Calculated properties

decomposition of surface-bound MoO<sub>2</sub>I<sub>2</sub> to surface-bound MoOI<sub>2</sub> and O on Mo(321) with 10.8 coadsorbed H atoms per nm², 1.11 nm² cell; harmonic transition-state theory on r²SCAN+rVV10//rev-vdW-DF2 (remark: the same calculation in rev-vdW-DF2 missed its lab check on clean surfaces' barriers; the layer rearranges into a higher form than its reference, and a lower one may exist; it may split as it lands; may be too fast, as any rise to the separated fragments isn't counted); lg(k<sub>fwd</sub>/s⁻¹) at 200 °C: 6.5; lg(k<sub>fwd</sub>/s⁻¹) at 300 °C: 7.7; lg(k<sub>fwd</sub>/s⁻¹) at 400 °C: 8.5
reaction Rh(EtCp)(cod)* → Rh(cod)* + (EtCp)* on Rh(211) precovered with 7.9 NH per nm², 1.78 nm² cell, cod: 1,5-cyclooctadiene; harmonic transition-state theory on r²SCAN+rVV10//rev-vdW-DF2 (remark: the same calculation in rev-vdW-DF2 missed its lab check on clean surfaces' barriers; only an estimate, as no saddle converged; the slab's lower magnetic state isn't used; may be too fast, as any rise to the separated fragments isn't counted); lg(k<sub>fwd</sub>/s⁻¹) at 200 °C: 3.6; lg(k<sub>fwd</sub>/s⁻¹) at 300 °C: 5.0; lg(k<sub>fwd</sub>/s⁻¹) at 400 °C: 6.1
dissociation step *CCH<sub>2</sub>CHCCCHCHC → *CH<sub>2</sub>CHCCCHCHC + *C on the (100) facet of Ir; harmonic transition-state theory on rev-vdW-DF2 (remark: this method missed its lab check on barriers); lg(k<sub>fwd</sub>/s⁻¹) at 200 °C: -3.7; lg(k<sub>fwd</sub>/s⁻¹) at 300 °C: -0.8; lg(k<sub>fwd</sub>/s⁻¹) at 400 °C: 1.3; log10 of the site-normalized backward rate constant in s⁻¹ at unit coverages, 300 °C: -4.8
reaction Ru(CH2C(CH)CH2)(CO)3* → Ru(CO)3* + CH2C(CH)CH2* on Ru(0001) precovered with 12.6 O per nm², 1.59 nm² cell; harmonic transition-state theory on RPBE//rev-vdW-DF2 (remark: the barrier may be too high, as the path starts above the reactants' lowest state); lg(k<sub>fwd</sub>/s⁻¹) at 200 °C: 2.4; lg(k<sub>fwd</sub>/s⁻¹) at 300 °C: 4.2; lg(k<sub>fwd</sub>/s⁻¹) at 400 °C: 5.4; log10 of the site-normalized backward rate constant in s⁻¹ at unit coverages, 300 °C: -3.2